Calculated properties

Crystal  Space group  System  Functional  Theoretical Eg [eV]
CaPdBi  -  slab model of the (100) surface, about 11 Å thick (on the ordered crystal's own axes), with Sb for the outermost Bi  r²SCAN  0.00
Ti₂PdCu₂ (110)  P4/nmm, #129  9.0 Å film  HSEsol  0.00
NbAu2  I4/mmm  (001) surface, 12.1 Å film  HISS  0.00
Zr₂Ni₂GaSb (110)  I-42d, #122  10.5 Å film  r2SCAN+rVV10  0.00
La3In2Ga  P-3m1  (10-10) surface, 9.4 Å film  HSE  0.00
NbW  Amm2  (010) surface, 11.2 Å film  HSE12s  0.00
Co₅NiAl₆  P2/m, #10  -  HSE  0.00
CsRbK₂Pd₂Te₄  C2, #5  -  RS-DDH  1.20